Simulation summary

PET-OMat-S (machine-learned potential) run on MnPdTi2O6 [R3, No. 146] finished: lowest zone-center optical phonon frequency (negative if imaginary) = 144.7 cm⁻¹